Relaxed structures from a DFT study of TiN (Fm-3m); in shear on (111) along [11-2]

They can include metastable forms, forms that only their symmetry keeps from distorting, and reference structures, such as a clean host or a free molecule. Many lattices were held, and may come from another functional.

The crystal (TiN), relaxed in r2SCAN with its shear strain held at 1.4% and its other strains free:
{"group": "C2/m", "cell": {"a": 5.161, "b": 2.989, "c": 3.013, "beta": 125.41}, "sites": [["N", "2d", 0, 0.5, 0.5], ["Ti", "2a", 0, 0, 0]]}

The crystal (TiN), relaxed in r2SCAN with its shear strain held at 3.5% and its other strains free:
{"group": "C2/m", "cell": {"a": 5.135, "b": 2.984, "c": 3.047, "beta": 125.69}, "sites": [["N", "2d", 0, 0.5, 0.5], ["Ti", "2a", 0, 0, 0]]}

The crystal (TiN), relaxed in r2SCAN with its shear strain held at 7% and its other strains free:
{"group": "C2/m", "cell": {"a": 5.105, "b": 2.975, "c": 3.109, "beta": 126.31}, "sites": [["N", "2d", 0, 0.5, 0.5], ["Ti", "2a", 0, 0, 0]]}

The crystal (TiN), relaxed in r2SCAN with its shear strain held at 10.5% and its other strains free:
{"group": "C2/m", "cell": {"a": 5.089, "b": 2.966, "c": 3.177, "beta": 127.05}, "sites": [["N", "2d", 0, 0.5, 0.5], ["Ti", "2a", 0, 0, 0]]}

The crystal (TiN), relaxed in r2SCAN with its shear strain held at 14% and its other strains free:
{"group": "C2/m", "cell": {"a": 5.088, "b": 2.955, "c": 3.249, "beta": 127.89}, "sites": [["N", "2d", 0, 0.5, 0.5], ["Ti", "2a", 0, 0, 0]]}

The crystal (TiN), relaxed in r2SCAN with its shear strain held at 17.5% and its other strains free:
{"group": "C2/m", "cell": {"a": 5.106, "b": 2.943, "c": 3.329, "beta": 128.87}, "sites": [["N", "2d", 0, 0.5, 0.5], ["Ti", "2a", 0, 0, 0]]}

The crystal (TiN), relaxed in r2SCAN with its shear strain held at 21% and its other strains free:
{"group": "C2/m", "cell": {"a": 5.135, "b": 2.93, "c": 3.411, "beta": 129.9}, "sites": [["N", "2d", 0, 0.5, 0.5], ["Ti", "2a", 0, 0, 0]]}

The crystal (TiN), relaxed in r2SCAN with its shear strain held at 24.5% and its other strains free:
{"group": "C2/m", "cell": {"a": 5.175, "b": 2.916, "c": 3.497, "beta": 130.96}, "sites": [["N", "2d", 0, 0.5, 0.5], ["Ti", "2a", 0, 0, 0]]}

The crystal (TiN), relaxed in r2SCAN with its shear strain held at 28% and its other strains free:
{"group": "C2/m", "cell": {"a": 5.226, "b": 2.902, "c": 3.587, "beta": 132.03}, "sites": [["N", "2d", 0, 0.5, 0.5], ["Ti", "2a", 0, 0, 0]]}

The crystal (TiN), relaxed in r2SCAN with its shear strain held at 31.5% and its other strains free:
{"group": "C2/m", "cell": {"a": 5.29, "b": 2.888, "c": 3.679, "beta": 133.17}, "sites": [["N", "2d", 0, 0.5, 0.5], ["Ti", "2a", 0, 0, 0]]}

The crystal (TiN), relaxed in r2SCAN with its shear strain held at 35% and its other strains free:
{"group": "C2/m", "cell": {"a": 5.365, "b": 2.878, "c": 3.773, "beta": 134.35}, "sites": [["N", "2d", 0, 0.5, 0.5], ["Ti", "2a", 0, 0, 0]]}

The crystal (TiN), relaxed in r2SCAN with its shear strain held at 38.5% and its other strains free:
{"group": "C2/m", "cell": {"a": 5.42, "b": 2.873, "c": 3.817, "beta": 134.45}, "sites": [["N", "2c", 0, 0, 0.5], ["Ti", "2a", 0, 0, 0]]}

The crystal (TiN), relaxed in r2SCAN with its shear strain held at 42% and its other strains free:
{"group": "C2/m", "cell": {"a": 5.445, "b": 2.875, "c": 3.798, "beta": 133.28}, "sites": [["N", "2c", 0, 0, 0.5], ["Ti", "2a", 0, 0, 0]]}

The crystal (TiN), relaxed in r2SCAN with its shear strain held at 49% and its other strains free:
{"group": "C2/m", "cell": {"a": 5.481, "b": 2.888, "c": 3.768, "beta": 130.7}, "sites": [["N", "2c", 0, 0, 0.5], ["Ti", "2a", 0, 0, 0]]}

The crystal (TiN), relaxed in r2SCAN with its shear strain held at 52.5% and its other strains free:
{"group": "C2/m", "cell": {"a": 5.487, "b": 2.9, "c": 3.756, "beta": 129.23}, "sites": [["N", "2c", 0, 0, 0.5], ["Ti", "2a", 0, 0, 0]]}

The crystal (TiN), relaxed in r2SCAN with its shear strain held at 45.5% and its other strains free:
{"group": "C2/m", "cell": {"a": 5.464, "b": 2.878, "c": 3.782, "beta": 132.0}, "sites": [["N", "2c", 0, 0, 0.5], ["Ti", "2a", 0, 0, 0]]}

The crystal (TiN), relaxed in PBEsol with its shear strain held at 1.4% and its other strains free:
{"group": "C2/m", "cell": {"a": 5.128, "b": 2.968, "c": 2.994, "beta": 125.39}, "sites": [["N", "2d", 0, 0.5, 0.5], ["Ti", "2a", 0, 0, 0]]}

The crystal (TiN), relaxed in PBEsol with its shear strain held at 3.5% and its other strains free:
{"group": "C2/m", "cell": {"a": 5.103, "b": 2.961, "c": 3.029, "beta": 125.66}, "sites": [["N", "2d", 0, 0.5, 0.5], ["Ti", "2a", 0, 0, 0]]}

The crystal (TiN), relaxed in PBEsol with its shear strain held at 7% and its other strains free:
{"group": "C2/m", "cell": {"a": 5.073, "b": 2.95, "c": 3.091, "beta": 126.25}, "sites": [["N", "2d", 0, 0.5, 0.5], ["Ti", "2a", 0, 0, 0]]}

The crystal (TiN), relaxed in PBEsol with its shear strain held at 10.5% and its other strains free:
{"group": "C2/m", "cell": {"a": 5.058, "b": 2.938, "c": 3.159, "beta": 126.97}, "sites": [["N", "2d", 0, 0.5, 0.5], ["Ti", "2a", 0, 0, 0]]}

The crystal (TiN), relaxed in PBEsol with its shear strain held at 14% and its other strains free:
{"group": "C2/m", "cell": {"a": 5.058, "b": 2.924, "c": 3.232, "beta": 127.8}, "sites": [["N", "2d", 0, 0.5, 0.5], ["Ti", "2a", 0, 0, 0]]}

The crystal (TiN), relaxed in PBEsol with its shear strain held at 17.5% and its other strains free:
{"group": "C2/m", "cell": {"a": 5.077, "b": 2.909, "c": 3.311, "beta": 128.78}, "sites": [["N", "2d", 0, 0.5, 0.5], ["Ti", "2a", 0, 0, 0]]}

The crystal (TiN), relaxed in PBEsol with its shear strain held at 21% and its other strains free:
{"group": "C2/m", "cell": {"a": 5.105, "b": 2.896, "c": 3.393, "beta": 129.83}, "sites": [["N", "2d", 0, 0.5, 0.5], ["Ti", "2a", 0, 0, 0]]}

The crystal (TiN), relaxed in PBEsol with its shear strain held at 24.5% and its other strains free:
{"group": "C2/m", "cell": {"a": 5.145, "b": 2.879, "c": 3.479, "beta": 130.86}, "sites": [["N", "2d", 0, 0.5, 0.5], ["Ti", "2a", 0, 0, 0]]}

The crystal (TiN), relaxed in PBEsol with its shear strain held at 28% and its other strains free:
{"group": "C2/m", "cell": {"a": 5.195, "b": 2.862, "c": 3.568, "beta": 131.93}, "sites": [["N", "2d", 0, 0.5, 0.5], ["Ti", "2a", 0, 0, 0]]}

The crystal (TiN), relaxed in PBEsol with its shear strain held at 31.5% and its other strains free:
{"group": "C2/m", "cell": {"a": 5.254, "b": 2.851, "c": 3.659, "beta": 133.04}, "sites": [["N", "2d", 0, 0.5, 0.5], ["Ti", "2a", 0, 0, 0]]}

The crystal (TiN), relaxed in PBEsol with its shear strain held at 35% and its other strains free:
{"group": "C2/m", "cell": {"a": 5.335, "b": 2.842, "c": 3.753, "beta": 134.3}, "sites": [["N", "2d", 0, 0.5, 0.5], ["Ti", "2a", 0, 0, 0]]}

The crystal (TiN), relaxed in PBEsol with its shear strain held at 38.5% and its other strains free:
{"group": "C2/m", "cell": {"a": 5.388, "b": 2.838, "c": 3.798, "beta": 134.41}, "sites": [["N", "2c", 0, 0, 0.5], ["Ti", "2a", 0, 0, 0]]}

The crystal (TiN), relaxed in PBEsol with its shear strain held at 42% and its other strains free:
{"group": "C2/m", "cell": {"a": 5.407, "b": 2.84, "c": 3.779, "beta": 133.17}, "sites": [["N", "2c", 0, 0, 0.5], ["Ti", "2a", 0, 0, 0]]}

The crystal (TiN), relaxed in PBEsol with its shear strain held at 49% and its other strains free:
{"group": "C2/m", "cell": {"a": 5.439, "b": 2.853, "c": 3.75, "beta": 130.52}, "sites": [["N", "2c", 0, 0, 0.5], ["Ti", "2a", 0, 0, 0]]}

The crystal (TiN), relaxed in PBEsol with its shear strain held at 52.5% and its other strains free:
{"group": "C2/m", "cell": {"a": 5.44, "b": 2.864, "c": 3.739, "beta": 128.98}, "sites": [["N", "2c", 0, 0, 0.5], ["Ti", "2a", 0, 0, 0]]}

The crystal (TiN), relaxed in PBEsol with its shear strain held at 45.5% and its other strains free:
{"group": "C2/m", "cell": {"a": 5.424, "b": 2.844, "c": 3.763, "beta": 131.87}, "sites": [["N", "2c", 0, 0, 0.5], ["Ti", "2a", 0, 0, 0]]}

The crystal (TiN), relaxed in RPBE with its shear strain held at 1.4% and its other strains free:
{"group": "C2/m", "cell": {"a": 5.211, "b": 3.018, "c": 3.043, "beta": 125.41}, "sites": [["N", "2d", 0, 0.5, 0.5], ["Ti", "2a", 0, 0, 0]]}

The crystal (TiN), relaxed in RPBE with its shear strain held at 3.5% and its other strains free:
{"group": "C2/m", "cell": {"a": 5.185, "b": 3.014, "c": 3.077, "beta": 125.7}, "sites": [["N", "2d", 0, 0.5, 0.5], ["Ti", "2a", 0, 0, 0]]}

The crystal (TiN), relaxed in RPBE with its shear strain held at 7% and its other strains free:
{"group": "C2/m", "cell": {"a": 5.154, "b": 3.006, "c": 3.139, "beta": 126.32}, "sites": [["N", "2d", 0, 0.5, 0.5], ["Ti", "2a", 0, 0, 0]]}

The crystal (TiN), relaxed in RPBE with its shear strain held at 10.5% and its other strains free:
{"group": "C2/m", "cell": {"a": 5.139, "b": 2.997, "c": 3.207, "beta": 127.06}, "sites": [["N", "2d", 0, 0.5, 0.5], ["Ti", "2a", 0, 0, 0]]}

The crystal (TiN), relaxed in RPBE with its shear strain held at 14% and its other strains free:
{"group": "C2/m", "cell": {"a": 5.138, "b": 2.987, "c": 3.281, "beta": 127.91}, "sites": [["N", "2d", 0, 0.5, 0.5], ["Ti", "2a", 0, 0, 0]]}

The crystal (TiN), relaxed in RPBE with its shear strain held at 17.5% and its other strains free:
{"group": "C2/m", "cell": {"a": 5.156, "b": 2.976, "c": 3.361, "beta": 128.89}, "sites": [["N", "2d", 0, 0.5, 0.5], ["Ti", "2a", 0, 0, 0]]}

The crystal (TiN), relaxed in RPBE with its shear strain held at 21% and its other strains free:
{"group": "C2/m", "cell": {"a": 5.185, "b": 2.966, "c": 3.444, "beta": 129.93}, "sites": [["N", "2d", 0, 0.5, 0.5], ["Ti", "2a", 0, 0, 0]]}

The crystal (TiN), relaxed in RPBE with its shear strain held at 24.5% and its other strains free:
{"group": "C2/m", "cell": {"a": 5.225, "b": 2.953, "c": 3.531, "beta": 130.97}, "sites": [["N", "2d", 0, 0.5, 0.5], ["Ti", "2a", 0, 0, 0]]}

The crystal (TiN), relaxed in RPBE with its shear strain held at 28% and its other strains free:
{"group": "C2/m", "cell": {"a": 5.276, "b": 2.94, "c": 3.621, "beta": 132.04}, "sites": [["N", "2d", 0, 0.5, 0.5], ["Ti", "2a", 0, 0, 0]]}

The crystal (TiN), relaxed in RPBE with its shear strain held at 31.5% and its other strains free:
{"group": "C2/m", "cell": {"a": 5.337, "b": 2.931, "c": 3.714, "beta": 133.13}, "sites": [["N", "2d", 0, 0.5, 0.5], ["Ti", "2a", 0, 0, 0]]}

The crystal (TiN), relaxed in RPBE with its shear strain held at 35% and its other strains free:
{"group": "C2/m", "cell": {"a": 5.414, "b": 2.923, "c": 3.809, "beta": 134.32}, "sites": [["N", "2d", 0, 0.5, 0.5], ["Ti", "2a", 0, 0, 0]]}

The crystal (TiN), relaxed in RPBE with its shear strain held at 38.5% and its other strains free:
{"group": "C2/m", "cell": {"a": 5.469, "b": 2.92, "c": 3.852, "beta": 134.42}, "sites": [["N", "2c", 0, 0, 0.5], ["Ti", "2a", 0, 0, 0]]}

The crystal (TiN), relaxed in RPBE with its shear strain held at 45.5% and its other strains free:
{"group": "C2/m", "cell": {"a": 5.512, "b": 2.933, "c": 3.819, "beta": 131.94}, "sites": [["N", "2c", 0, 0, 0.5], ["Ti", "2a", 0, 0, 0]]}

The crystal (TiN), relaxed in RPBE with its shear strain held at 49% and its other strains free:
{"group": "C2/m", "cell": {"a": 5.53, "b": 2.944, "c": 3.806, "beta": 130.63}, "sites": [["N", "2c", 0, 0, 0.5], ["Ti", "2a", 0, 0, 0]]}

The crystal (TiN), relaxed in RPBE with its shear strain held at 52.5% and its other strains free:
{"group": "C2/m", "cell": {"a": 5.539, "b": 2.956, "c": 3.794, "beta": 129.2}, "sites": [["N", "2c", 0, 0, 0.5], ["Ti", "2a", 0, 0, 0]]}

The crystal (TiN), relaxed in RPBE with its shear strain held at 42% and its other strains free:
{"group": "C2/m", "cell": {"a": 5.494, "b": 2.924, "c": 3.834, "beta": 133.23}, "sites": [["N", "2c", 0, 0, 0.5], ["Ti", "2a", 0, 0, 0]]}
